With r2SCAN+rVV10//rev-vdW-DF2, we obtain for Rh(hfac)(CO)2 adsorbed on Rh(211) precovered with 5.6 CO per nm² (1.78 nm² cell, hfac: hexafluoroacetylacetonate) (remark: the same calculation in rev-vdW-DF2 missed its lab check on clean surfaces; the slab's lower magnetic state isn't used; it binds differently on the clean surface) a coverage-induced change in adsorption energy from the clean surface (positive if weaker) of 1.34 eV. With optB88-vdW//rev-vdW-DF2, we obtain for SiH2CH3/CoSi(100) (Co/Si termination, acac precoverage 2.6 × 10¹⁴ cm⁻²) (1.56 nm² cell, acac: acetylacetonate) (remark: the same calculation in rev-vdW-DF2 missed its lab check on clean surfaces; the clean surface's cell may differ in width) a coverage-induced change in adsorption energy from the clean surface (positive if weaker) of 1.05 eV. With r2SCAN+rVV10//rev-vdW-DF2, we obtain for Ni(CH2CHCH2)Cp adsorbed on Ni/Si-terminated NiSi(111) precovered with 1.7 CH2CHCH2 per nm² (periodic surface cell of 1.16 square nanometres) (remark: the same calculation in rev-vdW-DF2 missed its lab check on clean surfaces; it binds differently on the clean surface) a coverage-induced change in adsorption energy from the clean surface (positive if weaker) of 0.12 eV. Calculations on SiH3Cl adsorbed on the O-precovered (12.9 nm⁻²), Si-terminated (112) surface of tetragonal WSi2 (periodic surface cell of 1.24 square nanometres) with optB88-vdW//rev-vdW-DF2 (remark: the same calculation in rev-vdW-DF2 missed its lab check on clean surfaces; the surface itself rearranges; it may split as it lands; may include a further rebuilding of the surface; it binds differently on the clean surface) yield a coverage-induced change in adsorption energy from the clean surface (positive if weaker) of -0.20 eV. With rev-vdW-DF2, we obtain for HF on RuAl(100) with Al termination and an F precoverage of 14.9 per nm² (periodic surface cell of 1.07 square nanometres) (remark: this method missed its lab check on clean surfaces; the surface itself rearranges; an adsorbed state may be short-lived) a coverage-induced change in adsorption energy from the clean surface (positive if weaker) of 0.00 eV. Calculations on CH3O adsorbed on Mo(321) with a precoverage of 3.0 (CH3)3CN nm⁻² (periodic surface cell of 1.67 square nanometres) with r2SCAN+rVV10//rev-vdW-DF2 (remark: the same calculation in rev-vdW-DF2 missed its lab check on clean surfaces; the layer has a lower arrangement that the search missed; the search may have missed a lower arrangement of the layer; the clean surface's cell may differ in width) yield a coverage-induced change in adsorption energy from the clean surface (positive if weaker) of 0.16 eV. Calculations on NiCl2 adsorbed on Si-terminated NiSi2(111) precovered with 6.1 I per nm² (1.15 nm² cell) with optB88-vdW//rev-vdW-DF2 (remark: the same calculation in rev-vdW-DF2 missed its lab check on clean surfaces; a bond is so stretched that an adsorbate may be little more than its pieces; it may split as it lands) yield a coverage-induced change in adsorption energy from the clean surface (positive if weaker) of 0.25 eV. With optB88-vdW//rev-vdW-DF2, we obtain for MoCl4 on Mo3Si(110) with Si termination and an Cl precoverage of 7.4 per nm² (periodic surface cell of 1.35 square nanometres) (remark: the same calculation in rev-vdW-DF2 missed its lab check on clean surfaces; the layer rearranges into a higher form than its reference, and a lower one may exist; it may split as it lands) a coverage-induced change in adsorption energy from the clean surface (positive if weaker) of 2.75 eV.